Simulation summary

At the GAM level, ordered In0.25Al0.75P0.75Sb0.25 in No. 6 shows a ΔHf of 0.2 eV per atom.
According to PET-OMat-S+D3(BJ) (machine-learned potential), a freestanding sheet of HfS2Br2 in No. 12 (layer number N = 1) has a ΔHf of -1.3 eV per atom.
At the SCAN+rVV10 level, CrMo2Co5 in Cmmm (remark: doubtful: it includes the strain energy of another functional's geometry) shows a ΔHf of 0.1 eV per atom.
According to DFT-PBEsol, MnIr3 in No. 194 (remark: not the ground state) has a ΔHf of -0.1 eV per atom.
According to PET-OMat-S (machine-learned potential), Ti2RhPtCuAgAl2 in I-4 has a ΔHf of -0.6 eV per atom.
According to DFT-r2SCAN, a freestanding sheet of VSCl in No. 12 (layer number N = 1) (remark: doubtful: it includes the strain energy of another functional's geometry) has a ΔHf of -1.4 eV per atom.
At the DFT-HSE06 level, BaBrI in No. 189 shows a ΔHf of -2.3 eV per atom.
According to PBEsol+D3(BJ), H3InNF3 in No. 39 has a ΔHf of -1.6 eV per atom.
At the PET-OMat-S (machine-learned potential) level, HfNiSi3 in No. 65 shows a ΔHf of -0.5 eV per atom.
At the SevenNet-0 (machine-learned potential) level, LuY2FeCo8 in No. 160 shows a ΔHf of -0.2 eV per atom.
At the SevenNet-0 (machine-learned potential) level, Sc6Zr2O in C2/m (remark: doubtful: it relaxed to a cell whose proportions differ from the given one's by over 8%) shows a ΔHf of -0.6 eV per atom.
At the DFT (LDA) level, SrPd2InSi in No. 129 (remark: doubtful: it includes the strain energy of another functional's geometry) shows a ΔHf of -0.7 eV per atom.
According to PET-MAD-S 1.6 (machine-learned potential), Rh2Sn in No. 62 has a ΔHf of -0.4 eV per atom.
At the DFT-PBEsol level, fergusonite samarium niobate shows a ΔHf of -3.0 eV per atom.
At the TM level, CaTl2I4 in C2/m (remark: doubtful: it includes the strain energy of another functional's geometry) shows a ΔHf of -1.2 eV per atom.
According to PET-OMAD-S (machine-learned potential), Lu3ScCS3 in Amm2 has a ΔHf of -1.6 eV per atom.